ZrTa₂C₃ in P3̄m1
functional: r²SCAN
G: 216 GPa
Young's modulus E: 523 GPa

Sc2Zr2GeSi2Se in Pmmn
functional: r²SCAN
formation energy from the elements: -1.13 eV atom⁻¹